Simulation summary

With HSE06, we obtain for a neutral vacant arsenic site (Va_As) (site 2 of 2) in In5N2PAs2 (Cm, No. 8) (30-site supercell, all Δμ = 0 relative to the elemental phases) (remark: doubtful: it includes the strain energy of another functional's geometry) a formation energy E_f of 1.52 eV.

With r²SCAN, we obtain for a neutral zinc interstitial (Zn_i) in BaCuZn2 (R-3m, No. 166) (32-site supercell, all Δμ = 0 relative to the elemental phases) a formation energy E_f of 0.22 eV.

Calculations on a neutral niobium antisite on the tantalum site (Nb_Ta) (next to 8 Ta) in Ta6NbMo (Cmmm, No. 65) (32-site supercell, all Δμ = 0 relative to the elemental phases) with HSE06 (remark: doubtful: it includes the strain energy of another functional's geometry) yield a formation energy E_f of -0.02 eV.

Calculations on a neutral Gd vacancy (site 4 of 4) in Sr3Gd4O9 (R3) (32-atom cell, from the pure elements) with MACE-MPA-0 (machine-learned potential) yield a formation energy E_f of 10.42 eV.

With GGA-PBEsol, we obtain for a neutral Al-on-Hf antisite in Hf2NbAl (P4/mmm) (32-atom cell, from the pure elements) a formation energy E_f of -0.40 eV.

Calculations on a neutral vacant strontium site (Va_Sr) in SrMg8Zn4 (I4/mmm, No. 139) (52-site supercell, all Δμ = 0 relative to the elemental phases) with vdW-DF-cx (remark: doubtful: it includes the strain energy of another functional's geometry) yield a formation energy E_f of 2.67 eV.

With r2SCAN+SOC, we obtain for a neutral vacant iridium site (Va_Ir) (6-fold site) in Y3Ir7B2 (C2/m, No. 12) (36-site supercell, all Δμ = 0 relative to the elemental phases) (remark: doubtful: it includes the strain energy of another functional's geometry) a formation energy E_f of 2.58 eV.

Calculations on a neutral Pb vacancy (next to 2 S and 4 Se) in Pb5S2Se3 (Immm) (30-atom cell, from the pure elements) with LDA (remark: doubtful: it includes the strain energy of another functional's geometry) yield a formation energy E_f of 2.53 eV.

With rev-vdW-DF2, we obtain for a neutral vacant tin site (Va_Sn) in ordered Si0.5Ge0.4Sn0.1 (C2, No. 5) (40-site supercell, all Δμ = 0 relative to the elemental phases) (remark: doubtful: it includes the strain energy of another functional's geometry) a formation energy E_f of 2.81 eV.

Calculations on a neutral vacant aluminum site (Va_Al) (site 4 of 4) in Ca3LaAl8 (R3m, No. 160) (48-site supercell, all Δμ = 0 relative to the elemental phases) with HSE06 (remark: doubtful: it includes the strain energy of another functional's geometry) yield a formation energy E_f of 1.45 eV.

With GGA-PBEsol, we obtain for a neutral Cu interstitial in CdHgZn2Te4 (Amm2) (32-atom cell, from the pure elements) a formation energy E_f of 1.81 eV.

Calculations on a neutral vacant titanium site (Va_Ti) in HfTi2N4 (Cmcm, No. 63) (42-site supercell, all Δμ = 0 relative to the elemental phases) with LDA (remark: doubtful: it includes the strain energy of another functional's geometry) yield a formation energy E_f of 9.94 eV.

With GGA-PBEsol, we obtain for a neutral lanthanum antisite on the calcium site (La_Ca) in CaLa2Zn (P4mm, No. 99) (32-site supercell, all Δμ = 0 relative to the elemental phases) a formation energy E_f of -0.16 eV.

Calculations on a neutral vacant arsenic site (Va_As) in AuGeAs2 (I-42d, No. 122) (32-site supercell, all Δμ = 0 relative to the elemental phases) with r2SCAN+rVV10 yield a formation energy E_f of 1.54 eV.

With BLYP, we obtain for a neutral vacant silver site (Va_Ag) (site 1 of 5) in MgAg12Sn3 (P4/mmm, No. 123) (32-site supercell, all Δμ = 0 relative to the elemental phases) (remark: doubtful: it includes the strain energy of another functional's geometry) a formation energy E_f of 0.49 eV.

With GGA-PBEsol, we obtain for a neutral Sb vacancy (5-fold site) in Ba2Cu4SnSb3 (P-4m2) (30-atom cell, from the pure elements) (remark: doubtful: this method may have relaxed the cell to another structure than the given one) a formation energy E_f of 2.96 eV.